Simulation summary

| compound | space group | system | theory | mean electron mass [electron masses] |
|---|---|---|---|---|
| K₅NaTe₃ | P6̄2m | - | DFT (PBE) | 0.24 |
| NaNbN₂ | R3̄m | +3% biaxial strain in the (0001) plane, other dimensions held | DFT (PBEsol) | 0.73 |